Computed values

formula & space group & system & theory & Bader charge of Bi (in the lowest state) [e] & magnetic moment of Bi (in the lowest state) [μB] & relaxation volume (in the lowest state) [Å³] & shortest Bi-C distance (in the lowest state) [Å] & shortest Bi-Mo distance (in the lowest state) [Å] \\
\hline
molybdenum monocarbide (MoC) & P-6m2 & vacancy-assisted bismuth migration, on the Mo sublattice, in a pair with one Mo vacancy & r²SCAN & 0.67 & 0 & 5.7 & 2.27 & 2.90 \\